{"compound": "tetragonal RhCu3Al4", "space_group": "P4/mmm", "method": "PBEsol", "density of states within about 0.2 eV of the Fermi level [states/eV per atom]": 0.332, "shear modulus (Hill average) [GPa]": 52.91, "Young's modulus (Hill average) [GPa]": 141.8, "elastic constant C11 [GPa]": 179.0, "elastic constant C12 [GPa]": 120.7, "elastic constant C13 [GPa]": 136.4}
{"compound": "hexagonal ScVB4", "space_group": "P6/mmm", "method": "LAK", "density of states within about 0.2 eV of the Fermi level [states/eV per atom]": 0.202}
{"compound": "tetragonal Hf6Ga2C", "space_group": "P4/mmm", "method": "r²SCAN-L", "density of states within about 0.2 eV of the Fermi level [states/eV per atom]": 0.781}
{"compound": "orthorhombic TiZrTa2N4", "space_group": "Pmm2", "method": "vdW-DF3-opt2", "density of states within about 0.2 eV of the Fermi level [states/eV per atom]": 0.365}
{"compound": "hexagonal close-packed aluminium", "system": "[0001] axis strained by +1.6%, remaining dimensions unchanged", "method": "HSE06", "remark": "doubtful: the k-mesh, or the interpolation on it, may be too coarse", "density of states within about 0.2 eV of the Fermi level [states/eV per atom]": 0.382}
{"compound": "orthorhombic ZnTaPt2", "space_group": "Pmm2", "method": "PBEsol", "density of states within about 0.2 eV of the Fermi level [states/eV per atom]": 0.549, "mean Fermi velocity [10⁵ m/s]": 4.738, "shear modulus (Hill average) [GPa]": 71.03, "Young's modulus (Hill average) [GPa]": 192.9, "Drude plasma energy (mean over directions) [eV]": 5.083, "resistivity times mean free path, ρλ (mean over directions) [10⁻¹⁶ Ω m²]": 10.49}
{"compound": "cubic Hf3ZrCN3", "space_group": "Pm-3m", "method": "HSE06", "density of states within about 0.2 eV of the Fermi level [states/eV per atom]": 0.215, "shear modulus (Hill average) [GPa]": 199.4, "Young's modulus (Hill average) [GPa]": 481.9, "elastic constant C11 [GPa]": 588.0, "elastic constant C12 [GPa]": 119.0, "elastic constant C44 [GPa]": 178.9}
{"compound": "orthorhombic TiNbCu4Al2", "space_group": "Pmm2", "method": "GAM", "density of states within about 0.2 eV of the Fermi level [states/eV per atom]": 0.791}
{"compound": "trigonal Zr3Hf2AlC2", "space_group": "P3m1", "system": "keeping the Zr3Ta2AlC2 lattice", "method": "PBEsol", "density of states within about 0.2 eV of the Fermi level [states/eV per atom]": 0.405}
{"compound": "Pt2Cu", "space_group": "P63/mmc", "method": "r²SCAN-L", "density of states within about 0.2 eV of the Fermi level [states/eV per atom]": 0.944}
{"compound": "tetragonal TiIrAgAl6", "space_group": "P4mm", "system": "keeping the TiIrCuAl6 lattice", "method": "LDA", "density of states within about 0.2 eV of the Fermi level [states/eV per atom]": 0.389}
{"compound": "trigonal WTiSi3C5", "space_group": "P3m1", "method": "r2SCAN", "remark": "doubtful: the cell's symmetry or starting geometry may have kept it from a lower structure", "density of states within about 0.2 eV of the Fermi level [states/eV per atom]": 0.310}